Within SevenNet-l3i5+D3(BJ) (machine-learned potential), ordered Hf0.5Zr0.5Se5 (space group Amm2) is found to have an isotropic shear modulus μ (Hill approximation) of 7.68 GPa, an E_Hill of 21.07 GPa, a highest zone-center phonon frequency of the computed cell of 269.3 cm-1, a ZrSe5–HfSe5 mixing energy (Cmcm endmembers as reference) of 0.277 meV atom⁻¹ and a ν_VRH of 0.371.
A (10-10)-oriented surface of Al3TiZr2 (space group P63/mmc) (4.7 Å thick film) was studied in DFT (r2SCAN), where its surface formation energy equals 1.71 J/m².
Within N12-SX, KRbS (space group Pnma) is found to have a calculated minimum direct band gap of 3.265 eV.
Within hybrid DFT (HSE06), a (111)-oriented surface of Ru6Nb2B (space group Fm-3m) (18.2 Å thick film) is found to have a work function of 4.71 eV.
Within evGW0@r2SCAN, AlSc3As4S16 (space group I-4) is found to have a calculated electronic band gap of 3.32 eV.
Within LDA+U, α-CuP2O4H4 is found to have a largest local spin magnetic moment μ_spin of 0.678 Bohr magnetons.
A (001)-oriented surface of Ir4Cr (space group I4/m) (7.5 Å thick film) was studied in DFT (PBEsol), where its mean density of states in a window of roughly ±0.2 eV centred on E_F equals 1.178 states/eV per atom, its spin polarization near the Fermi level equals 5.06 % and its largest local spin magnetic moment μ_spin equals 2.139 Bohr magnetons.
BiNiO4 (space group I41md) was studied in vdW-DF-C09, where its calculated electronic band gap equals 0.00 eV.
A (010)-oriented surface of CrHfSi (space group Pnma) (5.1 Å thick film) was studied in r2SCAN+rVV10 (remark: doubtful: the run may have ended in a false, metastable or unconverged electronic or spin state), where its work function equals 4.12 eV.
A substitutional Pb impurity at the Pt site in Bi2Pt3Se2 (space group I213) (1/12 substitution) was studied in DFT (r2SCAN), where its lattice parameter along the a axis equals 8.719 Å, its ⟨d⟩ from the doped site to its 2 NNs equals 2.858 Å and its relative change in volume per atom equals 3.929 %.
A free-standing 2D crystal of InSnSbTe4 (space group R3m) (2-layer) was studied in hybrid DFT (HSE06), where its calculated minimum direct band gap equals 0.713 eV.
A substitutional Cu impurity at the Pt site in ZnPt2RhO6 (space group Cmmm) (1/6 substitution) was studied in vdW-DF-cx (remark: doubtful: the k-mesh, or the interpolation on it, may be too coarse), where its net spin magnetic moment per cell equals 0.398 Bohr magnetons and its largest local spin magnetic moment μ_spin equals 0.197 Bohr magnetons.
Within DFT (r2SCAN), a substitutional S impurity at the Br site (3-fold site) in ordered Cs0.6Li0.4Br (space group Cm) (1/15 substitution) is found to have an energy of substitution of 2.74 eV.
Within DFT (PBEsol), NbPbF6 (space group Fm-3m) is found to have a mean density of states in a window of roughly ±0.4 eV centred on E_F of 1.019 states/eV per atom.
Hf2PdAu3 (space group P4mm) was studied in DFT (PBEsol), where its mean density of states in a window of roughly ±0.4 eV centred on E_F equals 0.317 states/eV per atom.
A substitutional Bi impurity at the S site (site 4 of 4) in VWTa2S8 (space group P-6m2) (1/24 substitution) was studied in DFT-LDA (remark: doubtful), where its net spin magnetic moment per cell equals 1.702 Bohr magnetons.
A (100)-oriented surface of InPt2Np2 (space group P4/mbm) (3.8 Å thick film) was studied in r2SCAN+SOC (remark: doubtful: it includes the strain energy of another functional's geometry), where its surface formation energy equals 1.40 J/m².
Within hybrid DFT (HSE06), the neutral La vacancy in AuCu3La2As4 (space group P-4m2) (pure-element reservoirs, 40-atom supercell) (remark: doubtful: it includes the strain energy of another functional's geometry) is found to have an E_f of 3.65 eV.
The (001) surface of ZrPdSb (space group Pnma) (15.8 Å film) was studied in DFT (r2SCAN), where its calculated electronic band gap equals 0.00 eV.
Within optB88-vdW, the neutral O vacancy (next to 1 As) in stillwellite-type BaBAsO5 (pure-element reservoirs, 24-atom supercell) (remark: doubtful: it includes the strain energy of another functional's geometry) is found to have an E_f of 1.97 eV.
Within DFT (r2SCAN), a (11-20)-oriented surface of NbTa2ZrN4 (space group P-6m2) (4.5 Å thick film) is found to have a work function of 4.02 eV.
A substitutional Hg impurity at the Al site in calcium titanate-type magnesium aluminate (1/12 substitution) was studied in hybrid DFT (HSE06), where its lattice parameter along the a axis equals 2.821 Å, its b lattice parameter equals 9.285 Å, its cell length c equals 9.445 Å, its ⟨d⟩ from the doped site to its 6 NNs equals 2.174 Å and its relative change in volume per atom equals 4.102 %.
Zr12C6As2PSe3 (space group P-62m) was studied in r2SCAN+SOC, where its formation energy from the elements equals -1.31 eV/atom.
Within DFT (PBEsol), a (100)-oriented surface of Y2CaO2 (space group I4/mmm) (3.9 Å thick film) (remark: doubtful) is found to have a mean density of states in a window of roughly ±0.2 eV centred on E_F of 0.988 states/eV per atom.